Simulation summary

With LCBOP (force field), we obtain for a two-dimensional (2D) nanosheet of C (-2.4% biaxial strain in its plane) (remark: without LO-TO splitting) a maximum zone-center phonon frequency (no LO-TO splitting) of 1729 cm⁻¹.